DFT results

With r2SCAN meta-GGA, we obtain for YZn6Ga6 (Immm) a plasma frequency of 5.57 eV, a rms Fermi velocity of 8.73 ×10⁵ m/s, a resistivity times mean free path of 14.9 ×10⁻¹⁶ Ω m², a lowest plasma frequency of 5.24 eV, a highest plasma frequency of 6.13 eV and a resistivity times mean free path along best axis of 12.5 ×10⁻¹⁶ Ω m².

Calculations on PdCu₂SiTe₄ (I-42m) with r2SCAN+rVV10 yield a plasma frequency of 2.96 eV, a rms Fermi velocity of 3.95 ×10⁵ m/s, a resistivity times mean free path of 25.0 ×10⁻¹⁶ Ω m², a lowest plasma frequency of 2.91 eV, a highest plasma frequency of 2.98 eV and a resistivity times mean free path along best axis of 24.9 ×10⁻¹⁶ Ω m².

With r2SCAN meta-GGA, we obtain for FeCo3Pt (P21/m) a plasma frequency of 5.38 eV, a rms Fermi velocity of 4.54 ×10⁵ m/s, a resistivity times mean free path of 10.5 ×10⁻¹⁶ Ω m², a lowest plasma frequency of 5.21 eV, a highest plasma frequency of 5.60 eV and a resistivity times mean free path along best axis of 7.86 ×10⁻¹⁶ Ω m².

With r2SCAN meta-GGA, we obtain for Cu₈BaAs₄ (I4/m) a plasma frequency of 3.20 eV, a rms Fermi velocity of 4.68 ×10⁵ m/s, a resistivity times mean free path of 23.4 ×10⁻¹⁶ Ω m², a lowest plasma frequency of 2.35 eV, a highest plasma frequency of 4.44 eV and a resistivity times mean free path along best axis of 12.5 ×10⁻¹⁶ Ω m².

Calculations on Ga4Al5 (Cmmm) with r2SCAN meta-GGA yield a plasma frequency of 9.73 eV, a rms Fermi velocity of 13.1 ×10⁵ m/s, a resistivity times mean free path of 7.28 ×10⁻¹⁶ Ω m², a lowest plasma frequency of 8.68 eV, a highest plasma frequency of 10.49 eV and a resistivity times mean free path along best axis of 6.56 ×10⁻¹⁶ Ω m².

With r2SCAN+rVV10, we obtain for K2CuCrSe4 (Fddd) a plasma frequency of 1.20 eV, a rms Fermi velocity of 1.83 ×10⁵ m/s, a resistivity times mean free path of 68.8 ×10⁻¹⁶ Ω m², a lowest plasma frequency of 0.27 eV, a highest plasma frequency of 1.76 eV and a resistivity times mean free path along best axis of 32.5 ×10⁻¹⁶ Ω m².

With r2SCAN meta-GGA, we obtain for Ga₃ZnRh₄Sr₂ (P-4m2) a plasma frequency of 3.43 eV, a rms Fermi velocity of 4.75 ×10⁵ m/s, a resistivity times mean free path of 21.4 ×10⁻¹⁶ Ω m², a lowest plasma frequency of 2.77 eV, a highest plasma frequency of 3.72 eV and a resistivity times mean free path along best axis of 18.3 ×10⁻¹⁶ Ω m².

Calculations on MgSiB (R3m) with r2SCAN meta-GGA yield a plasma frequency of 6.43 eV, a rms Fermi velocity of 11.3 ×10⁵ m/s, a resistivity times mean free path of 13.6 ×10⁻¹⁶ Ω m², a lowest plasma frequency of 5.81 eV, a highest plasma frequency of 7.51 eV and a resistivity times mean free path along best axis of 10.2 ×10⁻¹⁶ Ω m².

With r2SCAN meta-GGA, we obtain for Ce2NiIr (P21/m) a plasma frequency of 3.61 eV, a rms Fermi velocity of 2.57 ×10⁵ m/s, a resistivity times mean free path of 11.9 ×10⁻¹⁶ Ω m², a lowest plasma frequency of 3.01 eV, a highest plasma frequency of 4.04 eV and a resistivity times mean free path along best axis of 9.48 ×10⁻¹⁶ Ω m².

Calculations on AlCrRu₂ (P4/mmm) with r2SCAN meta-GGA yield a plasma frequency of 3.42 eV, a rms Fermi velocity of 2.43 ×10⁵ m/s, a resistivity times mean free path of 12.2 ×10⁻¹⁶ Ω m², a lowest plasma frequency of 3.20 eV, a highest plasma frequency of 3.81 eV and a resistivity times mean free path along best axis of 9.86 ×10⁻¹⁶ Ω m².

Calculations on Ge₃Te₄ (R-3m) with r2SCAN+rVV10 yield a plasma frequency of 4.29 eV, a rms Fermi velocity of 5.63 ×10⁵ m/s, a resistivity times mean free path of 16.6 ×10⁻¹⁶ Ω m², a lowest plasma frequency of 3.42 eV, a highest plasma frequency of 4.66 eV and a resistivity times mean free path along best axis of 15.0 ×10⁻¹⁶ Ω m².

Calculations on RhCa₂O₄ (Pbam) with r2SCAN meta-GGA yield a plasma frequency of 0.78 eV, a rms Fermi velocity of 1.39 ×10⁵ m/s, a resistivity times mean free path of 117 ×10⁻¹⁶ Ω m², a lowest plasma frequency of 0.32 eV, a highest plasma frequency of 1.05 eV and a resistivity times mean free path along best axis of 69.1 ×10⁻¹⁶ Ω m².